{"formula": "amorphous In-Ga-Zn oxide (In:Ga:Zn = 2:2:1)", "case": "In atom (bonded to 6 O; 3.34 Å from the defect) at interstitial H (charge +1; as a hydroxyl; nearest metals Zn at 2.5 Å, Zn at 2.6 Å, Ga at 2.7 Å, In at 2.7 Å and In at 2.9 Å)", "xc": "r²SCAN", "remark": "such values missed their lab check, which had only other elements; a learned potential made the glass", "¹¹⁵In NMR quadrupolar coupling parameter C_Q [MHz]": 116, "EFG asymmetry parameter η": 0.37}
{"formula": "wz-Al0.75Sc0.25N:Mg,Hf with 8.33% Mg and 8.33% Hf as percentages of all cation sites", "case": "zero pressure, one Al28Sc12Hf4Mg4N48 SQS", "xc": "GGA-PBEsol", "remark": "the same calculation in HSE06 missed its lab check", "computed bandgap (counting any defect levels) [eV]": 2.41}
{"formula": "CHCCHCHCCHC_ads on ruthenium (10-11)", "xc": "rev-vdW-DF2", "remark": "this method missed its lab check", "formation energy ΔE_f with respect to gaseous CH4 and H2 [eV]": 5.56}
{"formula": "zb-GaN:Mg,Ti with Mg on 8.33% and Ti on 8.33% of cation sites", "case": "zero pressure, one Ga40Mg4Ti4N48 SQS", "xc": "r2SCAN+rVV10", "average QTAIM atomic charge of Ga [e]": 1.65, "average QTAIM atomic charge of Ti [e]": 2.03, "average QTAIM atomic charge of Mg [e]": 1.69, "average QTAIM atomic charge of N [e]": -1.68}
{"formula": "SF4 on (2×1) Si0.5Ge0.5(100) with the dimer dangling bonds saturated by hydrogen, one H per dimer atom", "case": "coverage 0.82 per nm², reacted: split into SF3 (on Ge) and F (on Si), 1 S-F bond opened", "xc": "rev-vdW-DF2//r2SCAN+rVV10", "remark": "not checked against measurements; one random arrangement of the alloy; other products may be lower", "reactive chemisorption energy, gas-phase reference (negative = exothermic) [eV]": -1.80}
{"formula": "amorphous multicomponent oxide with In, Ga and Zn cations in a mole ratio of 10:1:1", "case": "O atom (bonded to 4 In; to 3 In without the defect; 3.56 Å from the defect) at interstitial H (charge -1; as H on metal; nearest metals In at 1.8 Å, In at 1.8 Å, In at 3.2 Å, In at 3.3 Å and In at 3.5 Å)", "xc": "r²SCAN", "remark": "not checked against measurements; a learned potential made the glass; usually not the lowest form at this charge; includes a lasting rearrangement of the glass; without the cell's charged background, about 0.2 eV higher per unit of positive charge; with the core hole its sign may differ", "initial-state contribution to the O 1s binding energy shift from the average over O atoms in the defect-free film [eV]": -0.42, "O 1s BE shift (initial state only, same atom, defective minus pristine) [eV]": 0.10}
{"formula": "perovskite phase of CaHfO3", "case": "(001)-oriented film under +2% biaxial strain, space group P21/m, pseudocubic setting with a ≤ b", "xc": "r2SCAN+rVV10", "remark": "not checked against measurements", "lattice parameter a [Å]": 4.056, "b-axis length [Å]": 4.056, "unit-cell dimension c [Å]": 3.935, "volume per formula unit [Å^3]": 64.70, "average cation–anion–cation bond angle between linked octahedra [degrees]": 147.0, "largest cell-angle deviation Δθ_max from 90° [degrees]": 1.9}
{"formula": "gaseous dioxane", "case": "name: 1,4-dioxane", "xc": "r2SCAN-D4//ωB97X-D3(BJ)", "remark": "this method's mean absolute error is over its lab check's limit", "vertical ionization energy [eV]": 8.78}
{"formula": "amorphous SiO2 with 4.1 OH per 100 Å² of surface", "case": "reaction O-H* + Hf(NMe2)4 → O-Hf(NMe2)3* + HNMe2 (Hf(NMe2)4 = tetrakis(dimethylamido)hafnium) at a full inhibitor layer of trimethoxy(phenyl)silane (bound by SiPh(OMe)3 + H* → SiC8H11O2* + CH4O; 2.1 per nm²), supercell area of 1.45 nm²", "xc": "r2SCAN+rVV10", "remark": "one patch of a glass that a learned potential made; the slab has a lower form", "Bader net atomic charge of the reacting O at the saddle point [e]": -1.52, "Bader net atomic charge of the reacting H at the saddle point [e]": 0.59, "Bader net atomic charge of the reacting Hf at the saddle point [e]": 2.46, "Bader net atomic charge of the reacting N at the saddle point [e]": -1.25}
{"formula": "gas-phase dissociative electron attachment e⁻ + AlMe2Br → AlMeBr + CH3⁻", "xc": "r2SCAN-D4//ωB97X-D3(BJ)", "remark": "not checked against measurements", "thermochemical onset at 0 K [eV]": 3.36}
{"formula": "an extra Cu atom in amorphous Ge2As3Se5", "case": "Fermi level at mid-gap", "xc": "DD-PBE0 on r2SCAN geometries", "remark": "not checked against measurements; a learned potential made the glass; the guest binds to a flaw of the glass in some cells", "preferred charge state [e]": 1}
{"formula": "gaseous AlEt", "case": "name: ethylaluminium", "xc": "binary-encounter-Bethe (BEB) theory on Hartree-Fock orbitals with an ωB97M-V threshold", "remark": "not checked against measurements", "σ_ion (total, electron impact, 8 eV) [Å²]": 0.192, "σ_ion (total, electron impact, 10 eV) [Å²]": 1.02, "σ_ion (total, electron impact, 12 eV) [Å²]": 1.72, "σ_ion (total, electron impact, 15 eV) [Å²]": 3.04, "σ_ion (total, electron impact, 20 eV) [Å²]": 5.28, "σ_ion (total, electron impact, 30 eV) [Å²]": 7.99}